Calculated properties

N,Cl-codoped polar orthorhombic ZrO$_{2}$ (Pca2_1) with N on 3.12% and Cl on 3.12% of the anion sites, cell and ions relaxed to zero stress, Zr$_{32}$O$_{60}$N$_{2}$Cl$_{2}$ cell, single-domain state, 1 along the long axis, 3 along P measured from the fluorite phase by GGA-PBEsol (remark: not checked against measurements) → piezoelectric constant d33 -2.3 pm/V, piezoelectric constant d31 -2.5 pm/V, piezoelectric constant d32 -3.4 pm/V, piezoelectric constant d15 -3.8 pm/V, piezoelectric constant d24 8.9 pm/V, piezoelectric constant d33,f of a clamped film (along c) -4.26 pm/V
a-La$_{2}$O$_{3}$/a-SiO$_{2}$ interface with a nearby oxygen vacancy, 6.1 Å deep in a-La$_{2}$O$_{3}$, measured from interface 1 by r²SCAN (remark: one site in one model; the glass itself may hold the carrier; includes a wider rearrangement of the stack; the same calculation in HSE06 missed its lab check) → transition level above valence band of amorphous La2O3 (+1/-1) 3.20 eV